Computed values

monoclinic hafnium(IV) oxide, fluorine–vacancy complex (F(O)–v(O)), ground-state structure at each charge state q
functional: HSE06 hybrid DFT
remark: the pair may not be bound; the supercell may bias an open shell's anisotropy; not checked against measurements
formation energy relative to the unstrained crystal at -1.5% hydrostatic volume strain, charge +2, Fermi energy at the valence band edge: -32 meV
formation energy relative to the unstrained crystal at +1.5% hydrostatic volume strain, charge +2, Fermi energy at the valence band edge: -3 meV
change in defect formation energy at -2% biaxial strain in the (001) plane for charge state +2, with the Fermi level at the VBM: -206 meV
change in defect formation energy at +2% biaxial strain in the (001) plane for charge state +2, with the Fermi level at the VBM: 25 meV
change in defect formation energy at -1% strain under uniaxial stress along [100], charge state +2, Fermi level at the VBM: -72 meV
change in defect formation energy at +1% strain under uniaxial stress along [100], charge state +2, Fermi level at the VBM: 62 meV

Ga-Zn-O in the amorphous phase (Ga:Zn at. ratio 1:5), interstitial H (charge 0; as H on metal; nearest metals Zn at 1.8 Å, Zn at 1.8 Å, Zn at 2.6 Å, Zn at 2.7 Å and Zn at 3.1 Å)
functional: HSE06 on r2SCAN geometries
remark: not checked against measurements; a learned potential made the glass; the structure isn't a minimum in HSE06; this form is never the stable one in HSE06
standard deviation of the full EPR spectrum due to In, Ga and H hyperfine splittings: 14.2 mT
second-moment width √M2 of the full In, Ga and H ESR hyperfine envelope omitting the nucleus with the largest share of M2: 0.7 mT
spin-density participation ratio normalised to a cell of about 150 atoms: 0.049

single gas-phase pair of neutral Mg and Ar atoms, lowest-lying state found, measured from the free-atom dissociation limit
functional: scalar-relativistic PBE0
remark: not checked against measurements
potential energy of interaction with the atoms 0.9 Å apart: 94.33 eV
potential energy of interaction with the atoms 1 Å apart: 67.58 eV
potential energy of interaction with the atoms 1.1 Å apart: 48.24 eV
potential energy of interaction with the atoms 1.2 Å apart: 33.80 eV
potential energy of interaction with the atoms 1.3 Å apart: 23.35 eV
potential energy of interaction with the atoms 1.4 Å apart: 16.06 eV

amorphous SiO2 with 4.1 OH per 100 Å² of surface, full inhibitor layer of 1-hexyne (bound by BuCCH + H* → C6H11*), lateral cell area 1.45 nm², 3.4 molecules per square nanometre
functional: r2SCAN+rVV10
remark: one patch of a glass that a learned potential made; the slab has a lower form; this layer may not form
mean d_C-O at the adsorbate-surface interface: 1.38 Å
mean Bader charge summed over the atoms of a molecule's largest adsorbed fragment: 0.62 e
difference in cell dipole moment, inhibited minus uninhibited surface (positive if its positive end points outward): 0.65 e Å

clean AlN (10-10) facet, reaction GaCH3(g) → GaCH3* (adsorption of a growth species), 1.23 nm² supercell
functional: HSE06-D3(BJ)//r2SCAN+rVV10
remark: not checked against measurements
adsorption energy E_ads (negative if bound): -2.54 eV

initially bare NiO(100) with 2.9 O per nm² removed and 2 Cl put in place of each, 1.38 nm² supercell
functional: HSE06//r2SCAN+rVV10
remark: a rebuilt layer, which a real surface needn't reach
change in vacuum level on surface modification, aligned to the potential in the slab interior: 1.72 eV

gaseous SeOF4⁺, doublet, cation of: tetrafluorooxoselenium
functional: ωB97X-D3(BJ)
lowest Hirshfeld spin population on a single F atom: 0.00
highest Hirshfeld atomic spin density on any F atom: 0.04

amorphous hydrogenated silicon carbonitride (a-SiCN:H) containing 39 at.% hydrogen (Si36N22C28H54 model), one N2 molecule, static structure, most stable location in one simulation box, center-to-nearest-atom distance in undisturbed glass: 2.75 Å, shortest contact: N···H 2.65 Å
functional: r2SCAN+rVV10
remark: the glass is a bond-switching model
rigid-host harmonic ω_max of the guest: 2490 1/cm
guest harm. vib. freq. (2nd highest, glass fixed): 130 1/cm
rigid-host harmonic frequency ω of guest mode 3 (in descending order of frequency): 110 1/cm
4th highest harmonic eigenfrequency of the guest with the glass immobilised: 80 1/cm
5th highest harmonic eigenfrequency of the guest with the glass immobilised: 60 1/cm
6th highest harmonic eigenfrequency of the guest with the glass immobilised: 40 1/cm